compound & space group & case & theory & remark & result \\
\hline
wurtzite GaN & P63mc & Li on Ga's site next to a vacancy of N, charge 0, spin 1/2, about Cs symmetry, nucleus: Ga with 4 N at 1.94 to 1.97 Å, 3.08 Å from the atom with the most spin, mean of 2 alike & DD-PBE0 on HSE06 geometries & this charge is never the stable one & quadrupole coupling eQVzz/h of ⁶⁹Ga 7.94 MHz; net spin on the atom (in its Voronoi cell) 0.004 electrons \\
splitting of surface-bound SiH$_3$N(CH$_3$)$_2$ into adsorbed SiH$_2$N(CH$_3$)$_2$ and one hydrogen adatom on the silicon-terminated (112) face of tetragonal WSi$_2$ precovered with 12.9 oxygen atoms per square nanometer & - & surface cell area 1.24 nm² & r²SCAN+rVV10//rev-vdW-DF2 & the same calculation in rev-vdW-DF2 missed its lab check on clean surfaces' barriers; the surface itself rearranges; may include a further rebuilding of the surface; any barrier to entering the layer is left out & energy of the transition state relative to the gas-phase reactant -0.28 eV \\